First-principles data

BAl3P3Sb in Amm2; SOGGA (remark: doubtful); static dielectric constant 12